| crystal | symmetry | system | method | remark | result |
|---|---|---|---|---|---|
| gas-phase reaction MgCp(SiH3) → MgCp + SiH3 | - | - | a collision-limit estimate on PBE0-D3(BJ) | not checked against measurements | log10 of an upper bound on the high-pressure rate constant in s⁻¹ (200 °C) -9.4; log10 of an upper bound on the high-pressure rate constant in s⁻¹ (300 °C) -4.6; log10 of an upper bound on the high-pressure rate constant in s⁻¹ (400 °C) -1.2 |
| CH2C(ads) → CH2(ads) + C(ads) on Ir(211) | - | - | r²SCAN+rVV10//rev-vdW-DF2 | the same calculation in rev-vdW-DF2 missed its lab check | activation barrier from the adsorbed reactant 1.65 eV |
| gaseous Hf(OMe)4 | - | name: tetramethoxohafnium | ωB97M-V//ωB97X-D3(BJ) | - | O 2p share of the orbital emptied by vertical ionization 79 %; H 1s share of the orbital emptied by vertical ionization 14 %; C 2p share of the orbital emptied by vertical ionization 6 %; root-mean-square radius of the orbital emptied by vertical ionization 2.5 Å |
| antipolar orthorhombic (Pbca) Hf0.5Zr0.5O2 doped with 9.38 cat.% Ce | - | fully relaxed, single Zr15Hf14Ce3O64 SQS | r²SCAN+rVV10 | not checked against measurements | calculated band gap (counting any defect levels) 2.46 eV |
| C2H6 adsorbed on Al3Sc(111) exposing both Al and Sc atoms | - | - | rev-vdW-DF2 | this method missed its lab check on binding energies | harmonic free energy of adsorption at 10 Pa (200 °C) 0.70 eV; harmonic free energy of adsorption at 10 Pa (300 °C) 0.89 eV; harmonic free energy of adsorption at 10 Pa (400 °C) 1.09 eV |
| the aqueous cleavage of the Si-N bond of Si(NHSiH3)2(NH2)-NH2 (a cluster model of silicon nitride) by water (helped by H3PO4) | - | 3 further explicit waters, etchant at 1 mol/L, associative path | ωB97M-V/C-PCM//B3LYP-D4 | this method missed its lab check | Gibbs energy of the product complex relative to the separated reactants (25 °C) -56.7 kJ/mol |
| GaN | P63mc, hexagonal | four-layer cubic inclusion on (0001), both boundaries taken together, periodic images 57 Å apart | r2SCAN | not checked against measurements | calculated band gap narrowing 0.168 eV; valence band edge relative to the perfect crystal's 0.089 eV; conduction band edge relative to the perfect crystal's -0.078 eV |
| an O vacancy near the interface of amorphous Al2O3 on amorphous In3GaZn2O8 | - | 3.2 Å into the amorphous Al2O3 from interface 1, at a site bonded to 3 Al | HISS | one site in one model; not converged with the cell's size; a lower structure may be missing; the same calculation in HSE06 missed its lab check | effective correlation energy U (charge +1) -1.75 eV |